- C11H9N3O4 in P2_1/m: r2SCAN+rVV10 slope of E_g versus pressure -53.6 meV/GPa, calculated volume deformation potential of the band gap a_V 0.92 eV, calculated dE_g^dir/d ln V 0.58 eV, bulk modulus −V(∂P/∂V) 17.2 GPa
- LiPN2 in I-42d: r2SCAN slope of E_g versus pressure -8.3 meV/GPa, calculated volume deformation potential of the band gap a_V 1.21 eV, calculated dE_g^dir/d ln V 2.50 eV, bulk modulus −V(∂P/∂V) 145 GPa